DFT results

With HSE06+D3(BJ), we obtain for As1 C2 Cl4 N3 in Cmcm (with the lattice vectors of C$_2$Cl$_4$N$_3$P) a computed band gap of 4.20 eV.
Calculations on SrC$_2$ (strontium dicarbide) in C2/m with MS2 yield a computed band gap of 2.94 eV.
Calculations on Co3 Fe7 in P3m1 with DFT-LDA yield a computed band gap of 0.00 eV.
With HSE06+D3(BJ), we obtain for C$_{20}$H$_{16}$Br$_4$FeS$_8$Se$_8$ in P$\bar{1}$ ([010] axis strained uniaxially by +1%) a computed band gap of 0.00 eV.
With r2SCAN meta-GGA, we obtain for Cl6 Cu2 In1 Tl1 in R$\bar{3}$ (ε = -2.25% along [11$\bar{2}$0], all other strain components zero) a computed band gap of 1.60 eV.
Calculations on LaMnPtGe2 in I-4m2 (-3% biaxial strain in the (001) plane, other dimensions held) with HSE06 hybrid DFT yield a computed band gap of 0.00 eV.
With HSE06 hybrid DFT, we obtain for Pt9AuSn2 in P4/mmm (+2% biaxial strain in the (001) plane) a computed band gap of 0.00 eV.
With r2SCAN meta-GGA, we obtain for ordered Ga$_{0.75}$Al$_{0.25}$Sb in Cm a computed band gap of 0.44 eV.
Calculations on Al1 Fe1 Ge1 in I4mm with HSE06 hybrid DFT yield a computed band gap of 0.00 eV.
With r2SCAN meta-GGA, we obtain for ordered Ge$_{0.125}$Si$_{0.875}$ in P$\bar{4}$m2 a computed band gap of 0.73 eV.
With HSE06 hybrid DFT, we obtain for Ba2 La1 O6 Ru1 in R$\bar{3}$ ([0001] axis strained uniaxially by +2%) a computed band gap of 2.25 eV.
With r2SCAN meta-GGA, we obtain for Zr2W2N3 in C2/m (+1.6% uniaxial strain along [100], other dimensions held) a computed band gap of 0.00 eV.
With MGGAC, we obtain for ordered In$_{0.5}$Ga$_{0.5}$S$_{0.5}$Te$_{0.5}$ in Ima2 (at 3 GPa) a computed band gap of 0.50 eV.
Calculations on Ge2 H2 S3 in R$\bar{3}$ (-1.5% (0001) biaxial strain) with evGW@r2SCAN yield a computed band gap of 5.11 eV.
With rev-vdW-DF2, we obtain for C2 F6 S1 in P2$_1$/m a computed band gap of 4.18 eV.
Calculations on SnCd2STe2 in P-3m1 (on the lattice of SnGe2STe2) with DFT (PBEsol) yield a computed band gap of 0.00 eV.